Simulation summary

C<sub>8</sub>H<sub>16</sub>N<sub>2</sub>O<sub>6</sub>Zn (P2<sub>1</sub>/c) by r²SCAN+rVV10 shifted to the HSE06 gap => 589 nm refractive index for polarization 45° off the c-axis 1.60, refractive index at 589 nm in a direction 32° from the a axis 1.64, refractive index n along [010] at λ = 589 nm 1.68
Tl<sub>3</sub>NpSb<sub>2</sub>Se<sub>6</sub> (C2/m) by r²SCAN+rVV10 shifted to the HSE06 gap => n (λ = 589 nm, E at 45° to b) 4.53, n (λ = 589 nm, E along another direction 45° from b) 4.56, refractive index at 589 nm in a direction 27° from the a axis 4.75
CuSb2Xe2F16 (P21/c) by r²SCAN+rVV10 shifted to the HSE06 gap => refractive index at 589 nm in a direction 5° from the a axis 1.42, refractive index n along [010] at λ = 589 nm 1.51, principal refractive index at 589 nm (axis nearly normal to the ab plane) 1.59
CsCuHfS<sub>3</sub> (Cmcm) by r²SCAN shifted to the HSE06 gap => refractive index for 589 nm light polarised parallel to the a-axis 2.77, refractive index n along [010] at λ = 589 nm 2.42, n<sub>c</sub>(589 nm) 2.95
K<sub>2</sub>SiH<sub>5</sub>F (I4mm) by r²SCAN shifted to the HSE06 gap => n<sub>o</sub>(589 nm) 1.65, n<sub>c</sub>(589 nm) 1.61
InRhF<sub>6</sub> (C2/m) by r²SCAN+rVV10 shifted to the HSE06 gap => refractive index n along [010] at λ = 589 nm 1.61, refractive index at 589 nm in a direction 37° from the a axis 1.68, 589 nm refractive index for polarization 50° off the c-axis 1.75
ZnInGaSe<sub>2</sub>S<sub>2</sub> (C2) by r²SCAN shifted to the HSE06 gap => refractive index at 589 nm in a direction 14° from the a axis 2.60, refractive index n along [010] at λ = 589 nm 2.60, 589 nm refractive index for polarization 58° off the c-axis 2.64
Ca<sub>4</sub>TbO(BO<sub>3</sub>)<sub>3</sub> (Cm) by r²SCAN shifted to the HSE06 gap => 589 nm refractive index for polarization 19° off the c-axis 1.71, refractive index n along [010] at λ = 589 nm 1.73, refractive index at 589 nm in a direction 30° from the a axis 1.74
PdAlF<sub>6</sub> (P-1) by r²SCAN shifted to the HSE06 gap => n (λ = 589 nm, E at 58° to b) 1.63, n (λ = 589 nm, E at 35° to b) 1.74, 589 nm refractive index for polarization 45° off the c-axis 1.77
CrSeBr (P3m1) by r²SCAN+rVV10 shifted to the HSE06 gap => n<sub>o</sub>(589 nm) 2.98, n<sub>c</sub>(589 nm) 2.64
NaAlMo<sub>2</sub>O<sub>8</sub> (P-3m1) by r²SCAN shifted to the HSE06 gap => n<sub>o</sub>(589 nm) 1.95, n<sub>c</sub>(589 nm) 1.99
Zr2CoIrAs2 (Pm) by r²SCAN shifted to the HSE06 gap => refractive index for 589 nm light polarised parallel to the a-axis 4.81, refractive index n along [010] at λ = 589 nm 4.82, refractive index at 589 nm normal to the ab plane 4.99
Na<sub>2</sub>CaI<sub>2</sub>Br<sub>2</sub> (C2/m) by r²SCAN shifted to the HSE06 gap + spin-orbit coupling => refractive index n along [010] at λ = 589 nm 1.83, refractive index at 589 nm in a direction 12° from the a axis 1.83, 589 nm refractive index for polarization 36° off the c-axis 1.90
TlRuO<sub>3</sub> (R-3) by r²SCAN+rVV10 shifted to the HSE06 gap => n<sub>o</sub>(589 nm) 2.57, n<sub>c</sub>(589 nm) 2.92
MoCl<sub>4</sub> (P-31m) by r²SCAN+U+rVV10 shifted to the HSE06 gap => n<sub>o</sub>(589 nm) 2.22, n<sub>c</sub>(589 nm) 2.33
K<sub>5</sub>PdAuO<sub>2</sub> (P4/mmm) by r²SCAN+rVV10 shifted to the HSE06 gap => n<sub>o</sub>(589 nm) 2.20, n<sub>c</sub>(589 nm) 2.11
Bi<sub>4</sub>MgO<sub>8</sub> (P1) by r²SCAN shifted to the HSE06 gap => refractive index at 589 nm in a direction 19° from the a axis 2.48, n (λ = 589 nm, E at 15° to b) 2.66, 589 nm refractive index for polarization 30° off the c-axis 2.95
Mg<sub>3</sub>AsN (R-3c) by r²SCAN shifted to the HSE06 gap => n<sub>o</sub>(589 nm) 3.24, n<sub>c</sub>(589 nm) 3.25
In3SbS6 (P21/m) by r²SCAN+rVV10 shifted to the HSE06 gap => refractive index at 589 nm nearly normal to the bc plane 3.17, 589 nm refractive index for polarization 6° off the c-axis 3.31, refractive index n along [010] at λ = 589 nm 3.48
Ti<sub>3</sub>O<sub>5</sub>(OH)<sub>2</sub> (C2/m) by r²SCAN+rVV10 shifted to the HSE06 gap => refractive index n along [010] at λ = 589 nm 2.03, refractive index at 589 nm in a direction 25° from the a axis 2.05, 589 nm refractive index for polarization 33° off the c-axis 2.15
K2ReOBr5 (I4mm) by r²SCAN+rVV10 shifted to the HSE06 gap => n<sub>o</sub>(589 nm) 2.02, n<sub>c</sub>(589 nm) 2.10
Ca<sub>5</sub>GeBi<sub>2</sub> (Pnma) by r²SCAN shifted to the HSE06 gap + spin-orbit coupling => refractive index for 589 nm light polarised parallel to the a-axis 4.24, refractive index n along [010] at λ = 589 nm 3.93, n<sub>c</sub>(589 nm) 4.06
Tl<sub>2</sub>Te<sub>3</sub> (Cc) by r²SCAN+rVV10 shifted to the HSE06 gap => refractive index for 589 nm light polarised parallel to the a-axis 3.80, refractive index at 589 nm normal to the ab plane 4.51, refractive index n along [010] at λ = 589 nm 5.02
Cs<sub>2</sub>TlIBr<sub>2</sub> (I4/mmm) by r²SCAN shifted to the HSE06 gap + spin-orbit coupling => n<sub>o</sub>(589 nm) 2.03, n<sub>c</sub>(589 nm) 1.88
Cs<sub>2</sub>Pu<sub>3</sub>RuO<sub>12</sub> (C2/m) by r²SCAN shifted to the HSE06 gap => principal refractive index at 589 nm (axis nearly normal to the ab plane) 2.64, refractive index n along [010] at λ = 589 nm 2.90, refractive index at 589 nm in a direction 6° from the a axis 2.95
C<sub>2</sub>H<sub>2</sub>F<sub>3</sub>NO (P2<sub>1</sub>2<sub>1</sub>2<sub>1</sub>) by r²SCAN+rVV10 shifted to the HSE06 gap => refractive index for 589 nm light polarised parallel to the a-axis 1.57, refractive index n along [010] at λ = 589 nm 1.47, n<sub>c</sub>(589 nm) 1.42
YTiO<sub>3</sub>F (C2/m) by r²SCAN shifted to the HSE06 gap => 589 nm refractive index for polarization 44° off the c-axis 1.91, refractive index n along [010] at λ = 589 nm 1.96, refractive index at 589 nm in a direction 28° from the a axis 1.96
Np<sub>2</sub>ClF<sub>5</sub> (Immm) by r²SCAN shifted to the HSE06 gap => refractive index for 589 nm light polarised parallel to the a-axis 1.75, refractive index n along [010] at λ = 589 nm 1.68, n<sub>c</sub>(589 nm) 1.75
BiAsS<sub>3</sub> (Pnma) by r²SCAN+rVV10 shifted to the HSE06 gap => refractive index for 589 nm light polarised parallel to the a-axis 4.55, refractive index n along [010] at λ = 589 nm 4.11, n<sub>c</sub>(589 nm) 3.98
Cr<sub>2</sub>Ti<sub>2</sub>O<sub>7</sub> (C2/m) by r²SCAN+U shifted to the HSE06 gap => 589 nm refractive index for polarization 36° off the c-axis 2.09, refractive index n along [010] at λ = 589 nm 2.15, refractive index at 589 nm in a direction 27° from the a axis 2.22
ZnScInTe3 (Pnma) by r²SCAN+rVV10 shifted to the HSE06 gap => refractive index for 589 nm light polarised parallel to the a-axis 4.46, refractive index n along [010] at λ = 589 nm 4.38, n<sub>c</sub>(589 nm) 4.16
Ba<sub>2</sub>AcPuO<sub>6</sub> (P2<sub>1</sub>/c) by r²SCAN shifted to the HSE06 gap => principal refractive index at 589 nm (axis nearly normal to the ab plane) 2.02, refractive index n along [010] at λ = 589 nm 2.03, refractive index at 589 nm in a direction 4° from the a axis 2.04